DFT results

We ran DD-PBE0 on HSE06 geometries on W_i in ZB GaAs (charge +1, spin 1/2, about C3v symmetry, nucleus: As with 4 Ga at 2.46 to 2.50 Å and 1 W at 2.89 Å, 2.89 Å from the atom with the most spin, mean of 3 alike) (remark: the isotropic part lacks core polarization) and found that its A_iso(⁷⁵As) is -5.09 MHz and its ⁷⁵As anisotropic hyperfine constant b (A∥ = a + 2b) is -2.74 MHz.